With r²SCAN, we obtain for a (10-10)-oriented CaIrSn surface (P-62m, no. 189) (film thickness 12.4 Å) a mean nearest-neighbor separation of 2.754 Å, a film thickness t from the outermost nuclear positions of 11.21 Å and a separation of the closest pair of atoms of 2.594 Å.
Calculations on a sheet of In2SiS3 (P-1) (3 layers) with LDA (remark: doubtful: the k-points may have missed a band edge, or a crossing of bands) yield an electron affinity of 3.29 eV.
Calculations on Ru substituting for Fe in WFeCo2 (P4/mmm) (1 in 8) with SevenNet-l3i5 (machine-learned potential) yield a substitution energy of 0.22 eV.
With HSE, we obtain for Sr<sub>3</sub>PbTe<sub>4</sub> (P4/mmm, no. 123) a theoretical VBM–CBM gap of 1.85 eV.
Calculations on Vac<sub>S</sub><sup>0</sup> (site 1 of 7) in TaMo<sub>3</sub>S<sub>7</sub>Te (P3m1, no. 156) (36-site supercell) with r2SCAN+rVV10 yield an average outward relaxation of the first-neighbor shell around the defect of 0.206 Å and a max. displacement of host atoms of 0.418 Å.
Calculations on Au<sub>Ni</sub> in MgTiNi<sub>4</sub> (F-43m, no. 216) (on 1 of 16 sublattice sites) with optB88-vdW (remark: doubtful: it includes the strain energy of another functional's geometry) yield a substitution energy of 0.52 eV.
Calculations on Ca<sub>6</sub>Sc<sub>2</sub>N<sub>2</sub>Bi<sub>3</sub>Sb (C2, no. 5) with GGA-PBEsol yield a volume per atom of 24.2 Å3/atom.
Calculations on the (11-20) surface of SrPtZn (P-6m2) (6.5 Å film) with r2SCAN+rVV10 yield a work function of 3.36 eV.